crystal, functional, remark, result
the gas-phase abstraction Sc(N(CH3)2)3 + NH2 → Sc(CH3NCH2)(N(CH3)2)2 + NH3, transition-state theory with Eckart tunneling on ωB97M-V//ωB97X-D3(BJ), "not checked against measurements; in ωB97M-V at 300 °C it's limited by collisions, so only an upper bound; overstated, as the saddle lies below the reactants", log10(k∞/k_coll) at 100 °C 0.0; log10(k∞/k_coll) at 200 °C 0.0; log10(k∞/k_coll) at 300 °C 0.0; log10(k∞/k_coll) at 400 °C 0.0
reaction of HfI4 with PH3 to form Hf(PH2)I3 and HI in the gas phase, transition-state theory with Eckart tunneling on ωB97M-V//ωB97X-D3(BJ), this method missed its lab check on rates, log10(k∞/k_coll) at 100 °C -23.6; log10(k∞/k_coll) at 200 °C -19.3; log10(k∞/k_coll) at 300 °C -16.5; log10(k∞/k_coll) at 400 °C -14.5
the gas-phase abstraction HfF4 + GeH3 → HfF3 + GeH3F, transition-state theory with Eckart tunneling on ωB97M-V//ωB97X-D3(BJ), not checked against measurements; strong spin-orbit coupling is left out, log10(k∞/k_coll) at 100 °C -17.8; log10(k∞/k_coll) at 200 °C -14.2; log10(k∞/k_coll) at 300 °C -12.2; log10(k∞/k_coll) at 400 °C -10.9
gas-phase protolysis Hf(N(CH3)2)4 + (CH3)2NNH2 → Hf(CH3N(CH3)NH)(N(CH3)2)3 + HN(CH3)2, transition-state theory with Eckart tunneling on ωB97M-V//ωB97X-D3(BJ), "this method missed its lab check on rates; overstated, as the saddle lies below the reactants", log10(k∞/k_coll) at 100 °C -4.4; log10(k∞/k_coll) at 200 °C -5.0; log10(k∞/k_coll) at 300 °C -5.3; log10(k∞/k_coll) at 400 °C -5.5
gas-phase ligand-exchange reaction IrCl(CO)3 + SiH3N(CH3)2 → Ir(N(CH3)2)(CO)3 + SiH3Cl, transition-state theory with Eckart tunneling on ωB97M-V//ωB97X-D3(BJ), not checked against measurements, log10(k∞/k_coll) at 100 °C -13.3; log10(k∞/k_coll) at 200 °C -11.9; log10(k∞/k_coll) at 300 °C -11.0; log10(k∞/k_coll) at 400 °C -10.3
gas-phase abstraction MoHCp(CO)3 + CH3 → MoCp(CO)3 + CH4, transition-state theory with Eckart tunneling on ωB97M-V//ωB97X-D3(BJ), "not checked against measurements; overstated, as the saddle lies below the reactants", log10(k∞/k_coll) at 100 °C -3.6; log10(k∞/k_coll) at 200 °C -3.6; log10(k∞/k_coll) at 300 °C -3.5; log10(k∞/k_coll) at 400 °C -3.5
RhCl3 + GeH4 → RhHCl2 + GeH3Cl (gas-phase ligand exchange), transition-state theory with Eckart tunneling on ωB97M-V//ωB97X-D3(BJ), "not checked against measurements; in ωB97M-V at 300 °C it's limited by collisions, so only an upper bound; a ground state's spin is unsure; needs a change of spin, so may be far slower; another path, which needs no crossing of spins, may set the rate; overstated, as the saddle lies below the reactants", triplet-channel log_10(reaction probability per collision) at 100 °C and p → ∞ 0.0; triplet-channel log_10(reaction probability per collision) at 200 °C and p → ∞ 0.0; triplet-channel log_10(reaction probability per collision) at 300 °C and p → ∞ -0.2; triplet-channel log_10(reaction probability per collision) at 400 °C and p → ∞ -0.4
MoBr4 + SiCl4 → MoBr3Cl + SiBrCl3 (gas-phase ligand exchange), transition-state theory with Eckart tunneling on ωB97M-V//ωB97X-D3(BJ), not checked against measurements; a lower saddle may exist, log10(k∞/k_coll) at 100 °C -20.9; log10(k∞/k_coll) at 200 °C -17.5; log10(k∞/k_coll) at 300 °C -15.4; log10(k∞/k_coll) at 400 °C -13.8